First-principles data

At the ωB97M-V//r2SCAN+rVV10 level, the reaction In* + 3 F* + CO(g) → In vacancy + InF3(CO)(g) at a top In atom (originally bonded to 6 F) on (01-12) facet of InF3 (1.17 nm² supercell) (remark: not checked against measurements) shows an overall reaction energy per atom removed of 4.40 eV. According to RPBE//r2SCAN+rVV10, the reaction Zn* + 2 Cl* + N2H4(g) → Zn vacancy + ZnCl2(N2H4)(g) at a top Zn atom (originally bonded to 4 Cl) on δ-ZnCl2(100) (1.82 nm² cell) (remark: not checked against measurements) has an overall reaction energy per atom removed of 0.51 eV. According to ωB97M-V//r2SCAN+rVV10, the etch reaction 1/2 Al2O3(s) + 3 Hdmae(g) → Al(dmae)3(g) + 1.5 H2O(g) (dmae = 2-dimethylaminoethoxide) of bulk solid phase of Al2O3 (R-3c) (remark: only r2SCAN+rVV10 has a lab check's verdict) has an overall reaction energy per atom removed of 0.67 eV. According to RPBE//r2SCAN+rVV10, the reaction Al* + 3 F* + CO(g) → Al vacancy + AlF3(CO)(g) at a top Al atom (originally bonded to 5 F) on α-AlF3(11-20) (1.39 nm² supercell) (remark: not checked against measurements) has an overall reaction energy per atom removed of 1.73 eV. According to r2SCAN+rVV10, the reaction Ni* + 2 Cl* + TMEDA(g) → Ni vacancy + NiCl2(TMEDA)(g) (TMEDA = tetramethylethylenediamine) at a top Ni atom (originally bonded to 5 Cl) on (10-14) facet of NiCl2 (1.44 nm² supercell) (remark: not checked against measurements) has an overall reaction energy per atom removed of 0.93 eV. At the RPBE//r2SCAN+rVV10 level, the etch reaction ZnO(s) + 2 HCl(g) + 2 N2H4(g) → ZnCl2(N2H4)2(g) + H2O(g) of bulk solid phase of ZnO (P63mc) (remark: only r2SCAN+rVV10 has a lab check's verdict; the last uptake includes an O atom's return to its site) shows an overall reaction energy per atom removed of -2.08 eV. According to RPBE//r2SCAN+rVV10, the etch reaction Cu(s) + HBr(g) + PMe3(g) → CuBr(PMe3)(g) + 0.5 H2(g) of Cu bulk (Fm-3m) (remark: only r2SCAN+rVV10 has a lab check's verdict) has an overall reaction energy per atom removed of -0.71 eV. According to r2SCAN+rVV10, the reaction In* + 3 HCl(g) + 2 PMe3(g) → In vacancy holding 3 H + InCl3(PMe3)2(g) at a top In atom (originally bonded to 5 O) on clean In2O3(111) slab with the bixbyite structure (1.78 nm² supercell) (remark: not checked against measurements) has an overall reaction energy per atom removed of -3.95 eV. At the RPBE//r2SCAN+rVV10 level, the reaction Ti* + 4 Hhfac(g) → Ti vacancy holding 4 H + Ti(hfac)4(g) at a top Ti atom (originally bonded to 5 O) on adsorbate-free anatase TiO2(101) (1.55 nm² supercell) (remark: r2SCAN+rVV10 missed its lab check on which materials etch) shows an overall reaction energy per atom removed of 0.52 eV. At the HSE06-D3(BJ)//r2SCAN+rVV10 level, the reaction Hf* + 4 F* + H2(g) → Hf vacancy + HfHF3(g) + HF(g) at a top Hf atom (originally bonded to 6 F) on HfF4(100) (1.52 nm² cell) (remark: r2SCAN+rVV10 missed its lab check on which materials etch) shows an overall reaction energy per atom removed of 5.18 eV. At the rev-vdW-DF2//r2SCAN+rVV10 level, the reaction Zr* + 4 F* + SiI4(g) → Zr vacancy + ZrF3I(g) + SiFI3(g) at a top Zr atom (originally bonded to 6 F) on β-ZrF4 (100) facet (1.54 nm² supercell) (remark: r2SCAN+rVV10 missed its lab check on which materials etch) shows an overall reaction energy per atom removed of 2.43 eV. According to rev-vdW-DF2//r2SCAN+rVV10, the reaction Rh* + 2 Hacac(g) → Rh(acac)2(g) + H2(g) at the added Rh atom (originally bonded to 3 Rh) on Rh(111) with an adatom (1.55 nm² cell) (remark: not checked against measurements; its electronic state is in doubt; r2SCAN+rVV10's magnetism here may be an artefact) has an overall reaction energy per atom removed of 0.42 eV. At the RPBE//r2SCAN+rVV10 level, the etch reaction MgCl2(s) + H2O(g) → MgCl(OH)(g) + HCl(g) of bulk solid phase of MgCl2 (R-3m) (remark: only r2SCAN+rVV10 has a lab check's verdict) shows an overall reaction energy per atom removed of 2.38 eV. According to r2SCAN+rVV10, the reaction Hf* + 4 F* + 4 HI(g) → Hf vacancy + HfI4(g) + 4 HF(g) at a top Hf atom (originally bonded to 5 F and 1 O) on amorphous HfO2 with 6.7 F/nm² (1.19 nm² supercell) (remark: this method missed its lab check on which materials etch; one patch of a glass that a learned potential made; the surface is metastable, as it has a lower form) has an overall reaction energy per atom removed of 5.62 eV. At the rev-vdW-DF2//r2SCAN+rVV10 level, the reaction Zr* + 4 F* + 2 Al(CH3)3(g) → Zr vacancy + ZrF2(CH3)2(g) + 2 AlF(CH3)2(g) at a top Zr atom (originally bonded to 6 F) on β-ZrF4 (100) facet (1.54 nm² supercell) (remark: r2SCAN+rVV10 missed its lab check on which materials etch) shows an overall reaction energy per atom removed of 3.13 eV. At the RPBE//r2SCAN+rVV10 level, the reaction Sn* + 4 F* + 2 HCOOH(g) → Sn vacancy + SnF2(HCOO)2(g) + 2 HF(g) at a top Sn atom (originally bonded to 5 O and 1 F) on fluorinated rutile SnO2(110), with 9.3 F per nm² (1.29 nm² cell) (remark: r2SCAN+rVV10 missed its lab check on which materials etch; sensitive to the slab's thickness) shows an overall reaction energy per atom removed of 2.56 eV. At the r2SCAN+rVV10 level, the reaction Li* + F* + NH3(g) → Li vacancy + LiF(NH3)(g) at a top Li atom (originally bonded to 5 F) on (100) facet of LiF (1.18 nm² supercell) (remark: not checked against measurements) shows an overall reaction energy per atom removed of 3.33 eV. According to ωB97M-V//r2SCAN+rVV10, the reaction Ga* + 3 F* + 3 Hacac(g) → Ga vacancy + Ga(acac)3(g) + 3 HF(g) at a top Ga atom (originally bonded to 5 F) on GaF3(01-12) slab at its fivefold-coordinated site (2.01 nm² supercell) (remark: r2SCAN+rVV10 missed its lab check on which materials etch) has an overall reaction energy per atom removed of 3.17 eV. At the ωB97M-V//r2SCAN+rVV10 level, the etch reaction NiO(s) + 2 CH3COOH(g) → Ni(CH3COO)2(g) + H2O(g) of bulk solid phase of NiO (Fm-3m) (remark: only r2SCAN+rVV10 has a lab check's verdict; a structure isn't fully relaxed; another spin state is close in energy) shows an overall reaction energy per atom removed of 1.36 eV. At the HSE06-D3(BJ)//r2SCAN+rVV10 level, the etch reaction ScF3(s) + 2 pyridine(g) → ScF3(py)2(g) (py = pyridine) of bulk solid phase of ScF3 (Pm-3m) (remark: only r2SCAN+rVV10 has a lab check's verdict) shows an overall reaction energy per atom removed of 1.08 eV. At the RPBE//r2SCAN+rVV10 level, the etch reaction LaF3(s) + HCOOH(g) → LaF2(HCOO)(g) + HF(g) of bulk solid phase of LaF3 (P-3c1) (remark: only r2SCAN+rVV10 has a lab check's verdict) shows an overall reaction energy per atom removed of 2.35 eV. According to HSE06-D3(BJ)//r2SCAN+rVV10, the reaction La* + 3 Cl* + PMe3(g) → La vacancy + LaCl3(PMe3)(g) at a top La atom (originally bonded to 8 Cl) on LaCl3(10-10) (1.96 nm² cell) (remark: not checked against measurements) has an overall reaction energy per atom removed of 3.76 eV. According to rev-vdW-DF2//r2SCAN+rVV10, the reaction Y* + 3 F* + Sn(acac)2(g) → Y vacancy + YF2(acac)(g) + SnF(acac)(g) at a top Y atom (originally bonded to 8 F) on (010) facet of YF3 (1.66 nm² supercell) (remark: r2SCAN+rVV10 missed its lab check on which materials etch) has an overall reaction energy per atom removed of 4.59 eV. According to rev-vdW-DF2//r2SCAN+rVV10, the reaction Ca* + 2 F* + 2 Hacac(g) → Ca vacancy + Ca(acac)2(g) + 2 HF(g) at a top Ca atom (originally bonded to 7 F) on (111) facet of CaF2 (1.52 nm² supercell) (remark: r2SCAN+rVV10 missed its lab check on which materials etch) has an overall reaction energy per atom removed of 4.93 eV. According to ωB97M-V//r2SCAN+rVV10, the reaction Y* + 3 F* + 3 HCl(g) → Y vacancy + YCl3(g) + 3 HF(g) at a top Y atom (originally bonded to 3 O and 3 F) on bixbyite-structure Y2O3(111) fluorinated to 3.1 F per nm² (1.94 nm² supercell) (remark: r2SCAN+rVV10 missed its lab check on which materials etch) has an overall reaction energy per atom removed of 9.13 eV. According to r2SCAN+rVV10, the reaction Zr* + 4 F* + 3 HCOOH(g) → Zr vacancy + ZrF(HCOO)3(g) + 3 HF(g) at a top Zr atom (originally bonded to already come out onto the surface, 6.4 Å from its site, and has 6 F) on fluorinated (-111) surface of monoclinic ZrO2 with 18.0 F atoms per nm² (1.33 nm² cell of a rebuilt version of the surface) (remark: this method missed its lab check on which materials etch; the surface has many rebuilt forms, and lower ones may exist; the surface is metastable, as it has a lower form) has an overall reaction energy per atom removed of 3.02 eV. At the rev-vdW-DF2//r2SCAN+rVV10 level, the reaction Ir* + 3 Hhfac(g) → Ir(hfac)3(g) + 1.5 H2(g) at the added Ir atom (originally bonded to 3 Ir) on Ir(111) with an adatom (1.59 nm² cell) (remark: not checked against measurements; its electronic state is in doubt) shows an overall reaction energy per atom removed of -0.98 eV. At the HSE06-D3(BJ)//r2SCAN+rVV10 level, the etch reaction MnCl2(s) + CH4(g) → MnCl(CH3)(g) + HCl(g) of bulk solid phase of MnCl2 (R-3m) (remark: only r2SCAN+rVV10 has a lab check's verdict) shows an overall reaction energy per atom removed of 4.44 eV. According to rev-vdW-DF2//r2SCAN+rVV10, the reaction Mg* + 2 HCl(g) + NH3(g) → Mg vacancy holding 2 H + MgCl2(NH3)(g) at a top Mg atom (originally bonded to 5 O) on bare MgO(100) (1.41 nm² cell) (remark: not checked against measurements) has an overall reaction energy per atom removed of -0.16 eV. According to r2SCAN+rVV10, the etch reaction Pt(s) + 2 HCl(g) + 2 NH3(g) → PtCl2(NH3)2(g) + H2(g) of Pt bulk (Fm-3m) has an overall reaction energy per atom removed of -0.77 eV. At the RPBE//r2SCAN+rVV10 level, the reaction Co* + 2 Hhfac(g) → Co vacancy holding 2 H + Co(hfac)2(g) at a top Co atom (originally bonded to 5 O) on (100)-oriented CoO with a clean surface (1.42 nm² supercell) (remark: r2SCAN+rVV10 missed its lab check on which materials etch; a structure isn't fully relaxed; another spin state is close in energy) shows an overall reaction energy per atom removed of -0.97 eV. At the r2SCAN+rVV10 level, the etch reaction CoCl2(s) + NH3(g) → CoCl2(NH3)(g) of bulk solid phase of CoCl2 (R-3m) shows an overall reaction energy per atom removed of 1.07 eV.